First-principles data

r2SCAN run on Zr4GaPN2 in P-6m2 finished: average interband ε₂ between 800 and 2500 nm = 36
r2SCAN run on La4NiPt3 in Pmm2 finished: average interband ε₂ between 800 and 2500 nm = 17